First-principles data

U$_2$CrN$_3$ [Immm] by r2SCAN => formation energy -1.36 eV/atom
AlHg$_2$Br$_4$ [P-1] by r2SCAN+D4 => formation energy -0.88 eV/atom
SnSr [Cmcm] by derived from the RPA on formation and cohesion (on PBEsol's orbitals) => formation energy of a compound per Sr atom by the RPA -1.52 eV
NiAgCl$_4$ [P2/m] by r2SCAN+U => largest atomic moment 1.68 μB, magnetisation 0.00 T, lead of parallel spins over the best other order -2 meV per magnetic atom
LiRbCl$_2$ [Cmcm] by r2SCAN0 => volume 26.6 Å³/atom
Ni$_2$La$_2$O$_5$ [Pbam] by r2SCAN => density 7.06 g/cm³, energy above competing phases 46 meV/atom, cohesive energy 6.01 eV/atom
AlInN$_2$ [Pmc2$_1$] by r2SCAN+rVV10 => density 5.56 g/cm³, energy above competing phases 36 meV/atom, cohesive energy 4.87 eV/atom
CsHSO4 [P21], gap: HSE06 by the Bethe-Salpeter equation (on r2SCAN's bands) => binding energy of the lowest singlet exciton by the Bethe-Salpeter equation 1.480 eV, height of the lowest singlet exciton above the lowest triplet 336.2 meV